Simulation summary

Calculations on NbMo in Pm-3m with GGA-PBEsol yield a formation enthalpy of -0.1 eV atom⁻¹.
Calculations on AgMgPdSn in #216 with PET-OMAD-S (machine-learned potential) yield a formation enthalpy of -0.4 eV atom⁻¹.